Hf6Te2S (#164) was studied in r²SCAN, where its density equals 11.41 g/cm³, its energy above competing phases equals 86 meV/atom, its cohesive energy equals 5.81 eV/atom and its states at Fermi level equals 0.29 per eV per atom.